Simulation summary

| formula | space group | case | functional | remark | result |
|---|---|---|---|---|---|
| orthorhombic Ca2PbSn5 | Pmmm | +1.5% shear, axes [100] and [001] | PBEsol | doubtful | strain-induced change in total energy 0.615 meV atom⁻¹ |
| β-Ge3N4 | - | -1.2% (0001) biaxial strain | PBEsol | doubtful | strain-induced change in total energy 5.119 meV atom⁻¹ |
| MgZnSn2O6 | R3 | -1% biaxial strain in the (0001) plane | PBEsol | - | strain-induced change in total energy 2.762 meV atom⁻¹; average in-plane stress (tensile positive) -3.593 GPa |
| tetragonal SiO2 | I-4m2 | +1.5% (100) biaxial strain | Vashishta (force field) | - | strain-induced change in total energy 1.422 meV atom⁻¹; average in-plane stress (tensile positive) 0.720 GPa |
| trigonal ordered Sn0.5Ge0.5 | P3m1 | -2.4% (0001) biaxial strain | PET-OMat-S (machine-learned potential) | - | strain-induced change in total energy 10.82 meV atom⁻¹; average in-plane stress (tensile positive) -2.444 GPa |
| cubic Ti4Co7Ge6 | Im-3m | +2.25% shear, axes [110] and [001] | PBEsol | - | strain-induced change in total energy 2.433 meV atom⁻¹; shear component of the stress tensor 2.719 GPa |
| rhombohedral Sb2STe2 | R3m | +1% (0001) biaxial strain | PBE+D3(BJ) | - | strain-induced change in total energy 1.372 meV atom⁻¹; average in-plane stress (tensile positive) 0.776 GPa |
| tetragonal ordered Ge0.1Si0.9 | I-4m2 | +1.6% [100] uniaxial strain | PBEsol | - | strain-induced change in total energy 2.447 meV atom⁻¹; uniaxial tensile stress (negative in compression) 2.419 GPa |
| orthorhombic VW2NbS8 | Pmm2 | +1.5% (010) biaxial strain | PBE+D3(BJ) | - | strain-induced change in total energy 6.013 meV atom⁻¹; average in-plane stress (tensile positive) 3.656 GPa |
| rhombohedral ordered K0.8Na0.2Cl | R-3m | -1.2% (0001) biaxial strain | PBE | - | strain-induced change in total energy 0.816 meV atom⁻¹; average in-plane stress (tensile positive) -0.345 GPa |
| rhombohedral YLu2ScO6 | R3 | +1% (11-20) biaxial strain | PET-OMat-S (machine-learned potential) | - | strain-induced change in total energy 2.053 meV atom⁻¹; average in-plane stress (tensile positive) 2.304 GPa |
| PbSnO2 | - | two-dimensional crystal, +2% in-plane uniaxial strain perpendicular to the shortest lattice vector | MACE-MPA-0 (machine-learned potential) | - | strain-induced change in total energy 0.484 meV atom⁻¹; 2D uniaxial stress σ (positive in tension) 0.178 N/m |